Computed values

Formula; Space group; System; Theory; Remark; Result
monoclinic CrGaV₂O₈; No. 12; -; DFT-r2SCAN; doubtful; mh* (harmonic average over directions) 3.873 mₑ
orthorhombic LaScPt₂; No. 38; on the lattice of LaYPt2; DFT-HSE06; without LO-TO splitting; highest optical phonon frequency at Γ 156 cm-1
tetragonal WAl; No. 141; -; AM05; -; atomic volume 14.8 Å³/atom
monoclinic Hg₃TeS₂; No. 5; on the lattice of Cd3TeS2; DFT-HSE06; -; computed minimum direct band gap 1.455 eV
trigonal Sb₃AlN₃P; No. 156; -; AM05+SOC; -; near-Fermi-level density of states (DOS, window half-width ≈ 0.2 eV) 0.130 states/eV per atom
ScZrW4; F-43m; -2.25% biaxial strain in the (111) plane, other dimensions held; DFT-r2SCAN; without LO-TO splitting; highest optical phonon frequency at Γ 279 cm-1
cubic LiCuSe; No. 216; -; SG4; -; formation energy per atom -0.61 eV per atom
tetragonal ScAlN₂; No. 141; -4.5% biaxial strain in the (110) plane; Hartree-Fock; -; computed VBM–CBM gap 8.97 eV
orthorhombic Ca₆Ni₃PdRh₂; No. 71; -; DFT (LDA); -; "near-Fermi-level density of states (DOS, window half-width ≈ 0.4 eV) 0.476 states/eV per atom; E_mix (ref. Ca₂NiPd and Ca₂NiRh, both Fm3̄m) 3.095 meV/atom"
tetragonal Hf₂NbInC; No. 123; -; DFT-HSE06; -; frequency of the lowest Γ-point optical mode (negative values denote imaginary frequencies) 88.72 cm-1
trigonal GaAl₃As₃Sb; No. 156; -2.4% biaxial strain in the (0001) plane; PET-MAD-S 1.6 (machine-learned potential); -; atomic volume 23.6 Å³/atom
tetragonal ScInBiO₂; No. 107; -2.4% biaxial strain in the (001) plane; DFT-r2SCAN; -; atomic volume 17.7 Å³/atom
tetragonal Au₅Al; No. 123; on the lattice of Pt5Al; DFT-PBEsol; -; bulk resistivity at room temperature 4.4 micro-ohm cm
Cr3Al; Fm-3m; -; DFT (LDA); doubtful; "near-Fermi-level density of states (DOS, window half-width ≈ 0.2 eV) 0.627 states/eV per atom; Fermi velocity averaged over the Fermi surface 1.754 10⁵ m/s; electron spin polarization in an energy window around EF -16.22 %; maximum local spin moment 1.833 Bohr magnetons"
tetragonal Ba₂ZnCu; No. 123; -; DFT-r2SCAN; -; formation energy per atom -0.01 eV per atom
tetragonal Ag₄SnIn; No. 123; -; AM05; -; atomic volume 18.8 Å³/atom